{"formula": "perovskite barium hafnium sulfide", "xc": "DFT-r2SCAN", "EFG tensor eigenvalue Vzz for Ba [×10²¹ V/m²]": 7.23, "asymmetry parameter of the electric field gradient at Ba": 0.56, "unsigned quadrupole coupling constant (QCC) of Ba [MHz]": 41.3, "highest zero-field quadrupole resonance frequency of the Ba nuclei [MHz]": 21.7, "EFG tensor eigenvalue Vzz for Hf [×10²¹ V/m²]": -11.9, "asymmetry parameter of the electric field gradient at Hf": 0.76}
{"formula": "monoclinic Sn2 Sr1 Zn2", "sg": "P2₁/m", "xc": "DFT-r2SCAN", "EFG tensor eigenvalue Vzz for Sr [×10²¹ V/m²]": 1.69, "asymmetry parameter of the electric field gradient at Sr": 0.08, "unsigned quadrupole coupling constant (QCC) of Sr [MHz]": 12.5, "highest zero-field quadrupole resonance frequency of the Sr nuclei [MHz]": 2.08}
{"formula": "La4Ni3Pb4", "sg": "R3", "xc": "DFT-r2SCAN", "EFG tensor eigenvalue Vzz for Ni [×10²¹ V/m²]": 5.66, "asymmetry parameter of the electric field gradient at Ni": 0.25, "unsigned quadrupole coupling constant (QCC) of Ni [MHz]": 22.2, "highest zero-field quadrupole resonance frequency of the Ni nuclei [MHz]": 11.2}
{"formula": "tetragonal Cr1 F6 Mn2", "sg": "P4₂/mnm", "xc": "r²SCAN+U", "EFG tensor eigenvalue Vzz for Mn [×10²¹ V/m²]": 3.68, "asymmetry parameter of the electric field gradient at Mn": 0.80, "unsigned quadrupole coupling constant (QCC) of Mn [MHz]": 29.4, "highest zero-field quadrupole resonance frequency of the Mn nuclei [MHz]": 8.02, "EFG tensor eigenvalue Vzz for Cr [×10²¹ V/m²]": 10.7, "asymmetry parameter of the electric field gradient at Cr": 0.17}
{"formula": "CrB", "sg": "Cmcm", "xc": "DFT-r2SCAN", "EFG tensor eigenvalue Vzz for Cr [×10²¹ V/m²]": 1.20, "asymmetry parameter of the electric field gradient at Cr": 0.92, "unsigned quadrupole coupling constant (QCC) of Cr [MHz]": 4.34, "highest zero-field quadrupole resonance frequency of the Cr nuclei [MHz]": 2.46, "EFG tensor eigenvalue Vzz for B [×10²¹ V/m²]": 0.03}
{"formula": "cubic rubidium zinc fluoride", "xc": "DFT-r2SCAN", "EFG tensor eigenvalue Vzz for Rb [×10²¹ V/m²]": 0.00, "EFG tensor eigenvalue Vzz for Zn [×10²¹ V/m²]": 0.00, "EFG tensor eigenvalue Vzz for F [×10²¹ V/m²]": 10.1, "asymmetry parameter of the electric field gradient at F": 0.00}
{"formula": "orthorhombic Al3 Ca2 Zn4", "sg": "Cmce", "xc": "DFT-r2SCAN", "EFG tensor eigenvalue Vzz for Ca [×10²¹ V/m²]": 1.10, "asymmetry parameter of the electric field gradient at Ca": 0.12, "unsigned quadrupole coupling constant (QCC) of Ca [MHz]": 1.09, "highest zero-field quadrupole resonance frequency of the Ca nuclei [MHz]": 0.233}
{"formula": "C9H9NNaO7PS", "sg": "P-1", "xc": "r²SCAN+rVV10", "EFG tensor eigenvalue Vzz for Na [×10²¹ V/m²]": -0.87, "asymmetry parameter of the electric field gradient at Na": 0.46, "unsigned quadrupole coupling constant (QCC) of Na [MHz]": 2.18, "highest zero-field quadrupole resonance frequency of the Na nuclei [MHz]": 1.13, "EFG tensor eigenvalue Vzz for P [×10²¹ V/m²]": -1.46, "asymmetry parameter of the electric field gradient at P": 0.71}
{"formula": "hexagonal Pd1 Sm1 Zn1", "sg": "P6̄2m", "xc": "DFT-r2SCAN", "EFG tensor eigenvalue Vzz for Zn [×10²¹ V/m²]": 1.38, "asymmetry parameter of the electric field gradient at Zn": 0.75, "unsigned quadrupole coupling constant (QCC) of Zn [MHz]": 4.08, "highest zero-field quadrupole resonance frequency of the Zn nuclei [MHz]": 1.12}
{"formula": "monoclinic Al3 C3 Ti4 Y2", "sg": "C2/c", "xc": "DFT-r2SCAN", "EFG tensor eigenvalue Vzz for Y [×10²¹ V/m²]": 4.34, "asymmetry parameter of the electric field gradient at Y": 0.29}
{"formula": "C9H9ClN2O2", "sg": "P-1", "xc": "r²SCAN+rVV10", "EFG tensor eigenvalue Vzz for Cl [×10²¹ V/m²]": 33.6, "asymmetry parameter of the electric field gradient at Cl": 0.20, "unsigned quadrupole coupling constant (QCC) of Cl [MHz]": 66.5, "highest zero-field quadrupole resonance frequency of the Cl nuclei [MHz]": 33.4}
{"formula": "monoclinic Br8 Rb1 Tl2 U1", "sg": "P2/m", "xc": "r²SCAN+rVV10", "EFG tensor eigenvalue Vzz for Rb [×10²¹ V/m²]": -3.39, "asymmetry parameter of the electric field gradient at Rb": 0.24, "unsigned quadrupole coupling constant (QCC) of Rb [MHz]": 10.9, "highest zero-field quadrupole resonance frequency of the Rb nuclei [MHz]": 5.52, "EFG tensor eigenvalue Vzz for Tl [×10²¹ V/m²]": 17.8, "asymmetry parameter of the electric field gradient at Tl": 0.57}